compound  space group  case  method  remark  result
D03 triiron aluminide  -  +2% biaxial strain in the (001) plane  HSE06  doubtful: the run may have ended in a false, metastable or unconverged electronic or spin state  lowest q = 0 optical phonon frequency ν_opt (minus sign if imaginary) 173.9 cm^-1
Mg2SeTe  No. 156  -  PBE0  -  calculated E_gap 3.3 eV
GdGa3O6  No. 146  +2.4% uniaxial strain along [0001], other dimensions held  PBEsol  -  lowest q = 0 optical phonon frequency ν_opt (minus sign if imaginary) 122.4 cm^-1
Cs2AgRhCl6  No. 225  -  PET-MAD-S 1.6 (machine-learned potential)  without LO-TO splitting  highest Γ-point phonon frequency 292 cm^-1